First-principles data

* monoclinic Hf4GeP7 [Pm]: r2SCAN meta-GGA principal EFG component Vzz at the Ge site -20.0 ×10²¹ V/m², ηQ(Ge) 0.04, Ge quadrupolar coupling magnitude 95.0 MHz, highest ν_NQR(Ge) 15.8 MHz
* orthorhombic IrPSe [Pmn21]: r2SCAN meta-GGA principal EFG component Vzz at the P site 10.4 ×10²¹ V/m², ηQ(P) 0.05, principal EFG component Vzz at the Se site 15.9 ×10²¹ V/m², ηQ(Se) 0.94
* tetragonal Rh3Zn2Ga [P4/mmm]: r2SCAN meta-GGA principal EFG component Vzz at the Zn site 0.36 ×10²¹ V/m², ηQ(Zn) 0.00, Zn quadrupolar coupling magnitude 1.05 MHz, highest ν_NQR(Zn) 0.315 MHz, principal EFG component Vzz at the Ga site -0.96 ×10²¹ V/m², ηQ(Ga) 0.00
* monoclinic La2YCo2 [C2/c]: r2SCAN meta-GGA principal EFG component Vzz at the Co site 5.41 ×10²¹ V/m², ηQ(Co) 0.53, Co quadrupolar coupling magnitude 55.0 MHz, highest ν_NQR(Co) 11.4 MHz
* trigonal Ce2GeCl2 [P-3m1]: r2SCAN+rVV10 principal EFG component Vzz at the Ge site -0.86 ×10²¹ V/m², ηQ(Ge) 0.00, Ge quadrupolar coupling magnitude 4.07 MHz, highest ν_NQR(Ge) 0.678 MHz, principal EFG component Vzz at the Cl site -1.42 ×10²¹ V/m², ηQ(Cl) 0.00
* monoclinic C2H9BKN [P21/c]: r2SCAN+rVV10 principal EFG component Vzz at the K site -2.04 ×10²¹ V/m², ηQ(K) 0.51, K quadrupolar coupling magnitude 2.97 MHz, highest ν_NQR(K) 1.55 MHz, principal EFG component Vzz at the B site 0.25 ×10²¹ V/m², ηQ(B) 0.07
* Sc3AuAl3Si2 [P-62m]: r2SCAN meta-GGA principal EFG component Vzz at the Sc site 0.66 ×10²¹ V/m², ηQ(Sc) 0.44, Sc quadrupolar coupling magnitude 3.51 MHz, highest ν_NQR(Sc) 0.736 MHz, principal EFG component Vzz at the Al site -0.50 ×10²¹ V/m², ηQ(Al) 0.02
* rhombohedral Sc4Ru2PdCu [R-3m]: r2SCAN meta-GGA principal EFG component Vzz at the Ru site -0.42 ×10²¹ V/m², ηQ(Ru) 0.00, Ru quadrupolar coupling magnitude 4.71 MHz, highest ν_NQR(Ru) 1.41 MHz, principal EFG component Vzz at the Pd site -0.47 ×10²¹ V/m², ηQ(Pd) 0.00